crystal & case & method & remark & result \\
\hline
a-HfO2 (6.7 OH/nm²) & C atom (bonded to 3 H and N) of intact adsorbed HNEtMe, at a coverage of 0.84/nm² & HSE06 ΔSCF on r²SCAN+rVV10 geometries & not checked against measurements; one small patch, and a learned potential made the glass & core-level C 1s binding-energy shift (relative to C bonded to 3 H and N in gaseous HNEtMe) -0.82 eV \\
hydroxylated α-Al2O3(0001), with 15.3 bridging OH per nm² & C atom (in C4H10AlO; bonded to 2 H, C and Al) of the adsorbed product of the step O-AlEt2* + H2O2 → O-AlEt(OEt)* + H2O (earlier: AlEt3 monomer binds at O-H and loses Et as C2H6), coverage 0.73 per nm² & PBEsol ΔSCF on r²SCAN+rVV10 geometries & not checked against measurements; the product may have lower forms & C 1s core-level shift vs. C bonded to 2 H, C and Al in gas-phase Al(C2H5)3 -1.64 eV \\
dried amorphous SiO2, with strained, exposed Si and 1.4 free OH per nm² & C atom (bonded to 3 H and C; one of 4 alike) of intact adsorbed Hf(NEtMe)4, coverage 0.69 per nm² & HSE06 ΔSCF on r²SCAN+rVV10 geometries & not checked against measurements; one small patch, and a learned potential made the glass; the surface is metastable, as it has a lower form; at best metastable, as a reacted form is lower & C 1s core-level shift vs. C bound to 3 H and another C in gas-phase TEMAH 0.09 eV \\